- Sr2LaTaO6 (space group C2/m, monoclinic): DFT-r2SCAN calculated minimum direct band gap 4.46 eV, bandgap calculated with spin–orbit coupling (SOC) 4.12 eV
- K2N2SO5 (space group Pnma): DFT-r2SCAN calculated minimum direct band gap 3.53 eV
- Nd2B8O15 (space group P2/c, monoclinic): DFT-HSE06 (remark: 4f levels left out) calculated minimum direct band gap 7.01 eV
- C12H13ClN2O4 (space group P-1): r²SCAN+rVV10 calculated minimum direct band gap 1.70 eV